First-principles data

Within ωB97X-D3(BJ), gaseous OsI⁺ (quintet, cation of: osmium monoiodide) is found to have a distance between Os and I of 2.404 Å.